1. clean Cu(100), ordered monolayer of the carboxylic acid C12H24O2 (R-COOH → RCOO* + ½ H2, R = undecyl): optB88-vdW on rev-vdW-DF2 geometries (remark: this kind of calculation missed its lab check) packing density with the lowest energy per molecule among 3.94, 4.51 and 5.26 5.26 molecules/nm²
2. bare m-WO3(001) surface, ordered monolayer of the thiol C11H24S (R-SH → RS* + H*, R = undecyl, H* on a surface anion): BEEF-vdW on rev-vdW-DF2 geometries (remark: this kind of calculation missed its lab check; at one density or more, protons moved, so the layer isn't quite the equation's product) molecular surface concentration (1.84 or 3.69, whichever has the lower energy per molecule) 3.69 molecules/nm²
3. bare monoclinic HfO2(001), ordered monolayer of the thiol C8H18S (R-SH → RS* + H*, R = octyl, H* on a surface anion): BEEF-vdW on rev-vdW-DF2 geometries (remark: this kind of calculation missed its lab check; at one density or more, includes a rearrangement of the surface) molecular surface concentration (2.53 or 3.79, whichever has the lower energy per molecule) 2.53 molecules/nm²
4. pristine Cu2O(111), ordered monolayer of the thiol C6H5F9S (R-SH → RS* + H*, R = 1H,1H,2H,2H-perfluorohexyl, H* on a surface anion): BEEF-vdW on rev-vdW-DF2 geometries (remark: this kind of calculation missed its lab check; a non-stoichiometric surface may be more stable; at one density or more, includes a rearrangement of the surface) packing density with the lowest energy per molecule among 1.61, 2.15 and 3.23 1.61 molecules/nm²